[HSE06-D3(BJ)//r2SCAN+rVV10] non-crystalline Si3N4 with surface concentrations [NH2] = 4.3 nm⁻² and [NH] = 4.3 nm⁻², etch step (*N)SiF3 + H2O(g) → *NH + SiF3(OH)(g) (H2O breaking the last Si-N back bond; once the site has reacted with 2 HF), at the Si that starts bonded to F at 1.58, F at 1.58, F at 1.58 and N at 1.67 Å, whose 1.67 Å bond breaks, 1.16 nm² cell (remark: r2SCAN+rVV10 missed its lab check on barriers; a lower path may exist; its edge-sharing tetrahedra may be unusually reactive; one patch of a glass that a learned potential made; one site of one small amorphous model; the surface is metastable, as it has a lower form): activation barrier (from the adsorbed state) = 1.36 eV, transition-state energy (relative to the separated reactants) = 0.96 eV, reverse barrier (from the adsorbed products) = 1.64 eV
[RPBE//r2SCAN+rVV10] hydroxylated Al2O3(0001) of the α phase, with 15.3 bridging OH groups per nm², reaction O-H* + In(NMe2)3 → O-In(NMe2)2* + HNMe2 (first ligand exchange), 1.37 nm² cell (remark: r2SCAN+rVV10 missed its lab check on barriers; a barrierless path may exist): activation barrier (from the adsorbed state) = 0.77 eV, transition-state energy (relative to the separated reactants) = 0.59 eV, reverse barrier (from the adsorbed products) = 0.83 eV, overall barrier (largest rise from any state to a later one, desorption included) = 0.77 eV
[HSE06-D3(BJ)//r2SCAN+rVV10 with a CCSD(T) cluster correction] α-quartz SiO2(10-10) with 7.6 vicinal silanols per nm², etch step (*O)SiF3 + H2O(g) → *OH + SiF3(OH)(g) (H2O breaking the last Si-O back bond; once the site has reacted with 2 HF), 1.31 nm² cell (remark: r2SCAN+rVV10 missed its lab check on barriers): activation barrier (from the adsorbed state) = 1.48 eV, transition-state energy (relative to the separated reactants) = 0.81 eV, reverse barrier (from the adsorbed products) = 1.39 eV
[r2SCAN+rVV10] otherwise H-saturated Si(110), reaction GeCl4(g) → GeCl3* + Cl* (dissociative adsorption) at two top atoms that face each other across a trough (bare Si and bare Si), 1.25 nm² cell (remark: this method missed its lab check on barriers): activation barrier (from the adsorbed state) = 0.03 eV, transition-state energy (relative to the separated reactants) = -0.33 eV, reverse barrier = 2.61 eV, overall barrier (largest rise from any state to a later one) = 0.03 eV
[HSE06-D3(BJ)//r2SCAN+rVV10] H-passivated Ge(110), reaction GaCH3(g) + H* → GaH(CH3)* (insertion in a surface bond) at a surface Ge atom, 1.36 nm² cell (remark: not checked against measurements): activation barrier (from the adsorbed state) = 0.59 eV, transition-state energy (relative to the separated reactants) = 0.07 eV, reverse barrier = 1.64 eV, overall barrier (largest rise from any state to a later one) = 0.59 eV
[rev-vdW-DF2//r2SCAN+rVV10] H-terminated Si0.5Ge0.5(100)-(2×1) with one H per dimer atom, etch step (*Ge)2(*SiH)Ge• + CF4(g) → (*Ge)2(*SiH)GeF + CF3(g) (the dangling bond taking F from CF4), 1.22 nm² cell (remark: r2SCAN+rVV10 missed its lab check on barriers; one random arrangement of the alloy; semilocal DFT tends to lower or remove radicals' barriers): activation barrier (from the adsorbed state) = 1.28 eV, transition-state energy (relative to the separated reactants) = 1.12 eV, reverse barrier (from the adsorbed products) = 0.61 eV, overall barrier (largest rise from any state to a later one, desorption included) = 1.28 eV